Simulation summary

Formula & Space group & experimental value & Theory & Result \\
\hline
cubic Mg$_3$ZnSe$_4$ & P$\bar{4}$3m & - & r2SCAN & D$_{calc}$ 3.72 g/cm3; formation energy ΔE$_{cp}$ relative to the most competing phases 15 meV/atom; cohesive energy 3.39 eV/atom \\
orthorhombic SrRhBi & Pnma & - & r²SCAN+rVV10 & D$_{calc}$ 8.86 g/cm3; formation energy ΔE$_{cp}$ relative to the most competing phases 81 meV/atom; cohesive energy 4.04 eV/atom; N(E$_F$) 0.60 per eV per atom \\
2H-MoTe2 & P63/mmc & density = 7.7 g/cm³, cohesive energy = 4.05 eV per atom (heats of formation) & r²SCAN+rVV10 & D$_{calc}$ 7.57 g/cm3; formation energy ΔE$_{cp}$ relative to the most competing phases -79 meV/atom; cohesive energy 3.98 eV/atom \\
monoclinic Ag$_3$P$_{11}$ & Cm & density = 3.88 g/cm³ (monoclinic, X-ray density, X-ray diffraction) & r2SCAN & D$_{calc}$ 3.84 g/cm3; formation energy ΔE$_{cp}$ relative to the most competing phases -6 meV/atom; cohesive energy 3.33 eV/atom \\
hexagonal U$_2$Co$_3$Si & P6$_3$/mmc & - & r2SCAN & D$_{calc}$ 13.39 g/cm3; formation energy ΔE$_{cp}$ relative to the most competing phases -60 meV/atom; cohesive energy 5.35 eV/atom; N(E$_F$) 0.83 per eV per atom \\
tetragonal Hf$_4$ZrN$_5$ & I4/m & - & r2SCAN & D$_{calc}$ 12.44 g/cm3; formation energy ΔE$_{cp}$ relative to the most competing phases 43 meV/atom; cohesive energy 7.40 eV/atom; N(E$_F$) 0.30 per eV per atom \\
RaCa2O3 & P-3m1 & - & r2SCAN & D$_{calc}$ 5.89 g/cm3; formation energy ΔE$_{cp}$ relative to the most competing phases 131 meV/atom; cohesive energy 5.22 eV/atom \\
scheelite-type zirconium orthogermanate & - & - & r²SCAN+rVV10 & D$_{calc}$ 6.04 g/cm3; formation energy ΔE$_{cp}$ relative to the most competing phases -12 meV/atom; cohesive energy 6.42 eV/atom \\
tetragonal LiHfGe$_2$ & P4/nmm & - & r2SCAN & D$_{calc}$ 8.15 g/cm3; formation energy ΔE$_{cp}$ relative to the most competing phases 71 meV/atom; cohesive energy 4.35 eV/atom; N(E$_F$) 0.43 per eV per atom \\
cubic MnCu$_3$ & Pm$\bar{3}$m & - & r2SCAN & D$_{calc}$ 8.23 g/cm3; formation energy ΔE$_{cp}$ relative to the most competing phases 51 meV/atom; cohesive energy 3.72 eV/atom; N(E$_F$) 0.45 per eV per atom \\
D022 HfAl3 & I4/mmm & - & r2SCAN & D$_{calc}$ 6.33 g/cm3; formation energy ΔE$_{cp}$ relative to the most competing phases 14 meV/atom; cohesive energy 4.71 eV/atom; N(E$_F$) 0.29 per eV per atom \\
BaPb3Te4 & R-3m & - & r²SCAN+rVV10 & D$_{calc}$ 7.25 g/cm3; formation energy ΔE$_{cp}$ relative to the most competing phases 23 meV/atom; cohesive energy 3.57 eV/atom \\
hexagonal InHf$_2$ZrN$_2$ & P6$_3$/mmc & - & r2SCAN & D$_{calc}$ 10.79 g/cm3; cohesive energy 6.45 eV/atom; N(E$_F$) 0.469 per eV per atom \\
triclinic CrV(P$_2$O$_7$)$_2$ & P1 & - & r²SCAN+U & D$_{calc}$ 2.97 g/cm3; formation energy ΔE$_{cp}$ relative to the most competing phases 27 meV/atom \\
TiV3 & P4/nmm & - & PBEsol & D$_{calc}$ 6.02 g/cm3; formation energy ΔE$_{cp}$ relative to the most competing phases 37 meV/atom; N(E$_F$) 1.71 per eV per atom \\
orthorhombic CaPtGe & Pnma & - & r2SCAN & D$_{calc}$ 8.69 g/cm3; formation energy ΔE$_{cp}$ relative to the most competing phases -19 meV/atom; cohesive energy 4.86 eV/atom; N(E$_F$) 0.41 per eV per atom \\